Simulation summary

Compound	Symmetry	System	Method	Remark	Result
La3Cu2Zn7	C2/m	(100) surface, 13.2 Å film	r2SCAN+SOC	-	calculated electronic band gap 0.00 eV
perovskite ZnGeO3	Pnma, No. 62	-	Hartree-Fock	-	calculated electronic band gap 13.39 eV
CaCu4Al7Pb	P1	middle pair	r2SCAN	-	density of states N(E) averaged over approximately E_F ± 0.4 eV 0.260 states/eV per atom; pairwise interaction energy ΔE_int (positive = repulsive) -0.279 eV
Cs3CdCl5	I4/mcm	neutral Cs vacancy (8-fold site), 36-atom cell	r2SCAN+D4	-	total spin magnetic moment of the cell 1 μ_B; largest on-site spin moment 0.301 μ_B
SrMg8Zn4	I4/mmm, No. 139	Va_Sr^{×} center, pure-element reservoirs, 52-atom supercell	HSE06	doubtful: it includes the strain energy of another functional's geometry	E_form 2.08 eV
Hf5Ga	Cmmm	-	PET-MAD-S 1.6 (machine-learned potential)	-	softest optical mode frequency at q = 0 (negative if unstable) 92.30 cm-1
Ga2SiS	I-42d	-	r2SCAN	-	compression modulus 68 GPa
Mg3Hf3Zr	P63/m, No. 176	Zr_Mg^{×} center, cell size N_atoms = 28	r2SCAN	-	density of states N(E) averaged over approximately E_F ± 0.4 eV 0.806 states/eV per atom